First-principles data

Within r²SCAN, CaLa<sub>5</sub>N<sub>6</sub> in #12 is found to have a volume of 18.1 Å³/atom.

La<sub>2</sub>Ni<sub>3</sub>Zn in #69 was studied in r²SCAN, where its volume equals 20.0 Å³/atom.

Within r²SCAN, Cu<sub>14</sub>Sc<sub>14</sub>O<sub>37</sub> in #1 is found to have a volume of 11.5 Å³/atom.

Zr6NiAs2 in P-62m was studied in r²SCAN, where its volume equals 19.5 Å³/atom.